Calculated properties

hexagonal RuSbTe4 [P63/mmc, no. 194] by r2SCAN+rVV10 -> formation energy per atom -0.01 eV atom⁻¹
monoclinic NaZnAl2N3 (sodium zinc aluminum nitride) [P21/c, no. 14] by r2SCAN -> magnetic moment 0.00 μB per atom
tetragonal Ir2WO6 (iridium tungsten oxide) [P42/mnm, no. 136] by HSEsol -> computed minimum direct band gap 0.66 eV, computed band gap with SOC 0.45 eV, crystallographic density Dx 11.52 g cm⁻³, E_hull (compound itself excluded from the hull) 72 meV atom⁻¹
rhombohedral Mo2O3 (molybdenum oxide) [R-3c, no. 167] by r2SCAN -> crystallographic density Dx 7.62 g cm⁻³, crystal binding energy relative to isolated atoms 5.83 eV atom⁻¹, density of states at the Fermi energy 0.125 per eV per atom